We ran hybrid DFT (HSE06) on trigonal Y2ZnGa3(11-20) in P3m1, trigonal (6.5-Å-thick slab) (remark: doubtful) and found that its density of states within about 0.2 eV of the Fermi level is 0.385 states/eV per atom.